Formula	Symmetry	Case	Method	Remark	Volume [Å³ per atom]
SnCuSb₂	I4̄2d	at a pressure of 3 GPa	GGA-PBEsol	-	28
SnAg₅Sb	P4/mmm	-	SevenNet-0 (machine-learned potential)	doubtful: it relaxed to a cell whose proportions differ from the given one's by over 8%	21